r2SCAN ΔSCF on r2SCAN+rVV10 geometries predicts that a Br atom (in Br3Si; bonded to Si) of reacted SiBr4 (split into Br3Si (on Ti) and Br (on Ti)) on bare TiN(100) (coverage 0.86 per nm²) (remark: not checked against measurements; other products may be lower) has a Br 3d5/2 BE shift, initial-state part (adsorbate-free surface WF added, reference: Br bonded to Si in gas-phase SiBr4) of -2.16 eV.